Computed values

Within GGA-PBEsol, the (100) surface of CuTiGe (I4/mmm) (10.8 Å film) is found to have a surface energy of 2.29 J m⁻².
The (311) surface of IrSn2 (Fm-3m) (5.7 Å film) was studied in HSE (remark: doubtful: it includes the strain energy of another functional's geometry), where its surface energy equals 1.24 J m⁻².
Within DFT-LDA, the (100) surface of InAl2NP2 (Imm2) (7.5 Å film) (remark: doubtful: it includes the strain energy of another functional's geometry) is found to have a surface energy of 1.06 J m⁻².
The (101) surface of Zr4ZnSb (P4/mcc) (4.3 Å film) was studied in GGA-PBEsol, where its surface energy equals 1.50 J m⁻².
The (110) surface of Ta2WCu (P4/mmm) (4.6 Å film) was studied in HSE03 (remark: doubtful: it includes the strain energy of another functional's geometry), where its surface energy equals 2.52 J m⁻².
The (010) surface plane of InPdPt (C2/m, #12) (6.2 Å thin film) was studied in PET-OMat-S (machine-learned potential), where its surface energy equals 1.21 J m⁻².
Within r²SCAN+SOC, the (001) surface plane of SnCa2Ba (Cmcm, #63) (18.0 Å thin film) is found to have a surface energy of 0.62 J m⁻².
The (11-20) surface plane of HfSrP2 (R3m, #160) (11.5 Å thin film) was studied in r²SCAN, where its surface energy equals 0.97 J m⁻².
Within HSEsol+SOC, the (10-10) surface of NbAu2 (P6/mmm) (12.0 Å film) (remark: doubtful: it includes the strain energy of another functional's geometry) is found to have a surface energy of 2.52 J m⁻².
The (100) surface plane of ordered AgTe0.5S0.5 (Cmc21, #36) (11.1 Å thin film) was studied in GGA-PBEsol, where its surface energy equals 0.36 J m⁻².
The (100) surface plane of Ni2Pt2W (C2/m, #12) (9.0 Å thin film) was studied in r²SCAN+rVV10 (remark: doubtful: it includes the strain energy of another functional's geometry), where its surface energy equals 3.52 J m⁻².
Within GGA-PBEsol, the (110) surface plane of FrAt (Pm-3m, #221) (9.9 Å thin film) is found to have a surface energy of 0.12 J m⁻².
Within WC, the (110) surface plane of AuO (I41/a, #88) (9.6 Å thin film) (remark: doubtful: it includes the strain energy of another functional's geometry) is found to have a surface energy of 1.02 J m⁻².
The (001) surface plane of Co8Mo (I4/mmm, #139) (3.5 Å thin film) was studied in HSE12s (remark: doubtful: it includes the strain energy of another functional's geometry), where its surface energy equals 1.33 J m⁻².
Within r²SCAN, the (10-10) surface of FeCoNi2 (P-3m1) (4.3 Å film) (remark: doubtful: it includes the strain energy of another functional's geometry) is found to have a surface energy of 2.23 J m⁻².
The (10-10) surface plane of InPdLa (P-62m, #189) (6.6 Å thin film) was studied in r²SCAN+SOC (remark: doubtful: it includes the strain energy of another functional's geometry), where its surface energy equals 1.11 J m⁻².
Within r²SCAN+SOC, the (10-10) surface plane of ordered Ta0.5Nb0.5N (P-62m, #189) (5.9 Å thin film) (remark: doubtful: it includes the strain energy of another functional's geometry) is found to have a surface energy of 3.24 J m⁻².
The (100) surface plane of AuY5Se4 (I4/m, #87) (18.1 Å thin film) was studied in r²SCAN, where its surface energy equals 1.02 J m⁻².
Within rev-vdW-DF2, the (001) surface plane of TaZr4N4 (I4/m, #87) (4.6 Å thin film) (remark: doubtful: it includes the strain energy of another functional's geometry) is found to have a surface energy of 1.89 J m⁻².
The (110) surface plane of MgBa5 (P4/mmm, #123) (9.2 Å thin film) was studied in PET-MAD-S 1.6 (machine-learned potential), where its surface energy equals 0.32 J m⁻².
Within rMS-RPBEl, the (010) surface plane of PtBa6As2 (C2/m, #12) (9.2 Å thin film) (remark: doubtful: it includes the strain energy of another functional's geometry) is found to have a surface energy of 0.40 J m⁻².
The (001) surface plane of NbTi (P4/nmm, #129) (12.8 Å thin film) was studied in GGA-PBEsol, where its surface energy equals 1.72 J m⁻².
The (100) surface plane of CoPTe (Pca21, #29) (11.6 Å thin film) was studied in r²SCAN, where its surface energy equals 0.85 J m⁻².
Within r²SCAN, the (001) surface plane of PbY2Te4 (C2/m, #12) (6.8 Å thin film) (remark: doubtful: it includes the strain energy of another functional's geometry) is found to have a surface energy of 0.61 J m⁻².
Within AM05, the (100) surface plane of Ni4Pd3Pt (I4/mmm, #139) (9.4 Å thin film) (remark: doubtful: it includes the strain energy of another functional's geometry) is found to have a surface energy of 2.29 J m⁻².
Within GGA-PBEsol, the (110) surface plane of AlZnY2 (Fm-3m, #225) (10.0 Å thin film) is found to have a surface energy of 1.24 J m⁻².
The (001) surface plane of CrTi2CN2 (Immm, #71) (13.3 Å thin film) was studied in MACE-MPA-0 (machine-learned potential), where its surface energy equals 2.64 J m⁻².
Within DFT-LDA, the (101) surface plane of Hf2Ge (I4/mcm, #140) (10.2 Å thin film) (remark: doubtful: it includes the strain energy of another functional's geometry) is found to have a surface energy of 2.30 J m⁻².
Within r²SCAN+rVV10, the (101) surface plane of Sn3La4Sr2O2 (I4/mmm, #139) (9.7 Å thin film) is found to have a surface energy of 0.88 J m⁻².
Within HSE, the (110) surface plane of AgAuCaSr (F-43m, #216) (7.9 Å thin film) (remark: doubtful: it includes the strain energy of another functional's geometry) is found to have a surface energy of 0.51 J m⁻².
Within r²SCAN, the (001) surface of layered perovskite Sr2RuO4 (I4/mmm) (12.7 Å film) is found to have a surface energy of 0.80 J m⁻².
The (11-20) surface plane of AlAgSe2 (P3m1, #156) (5.6 Å thin film) was studied in HSE, where its surface energy equals 0.35 J m⁻².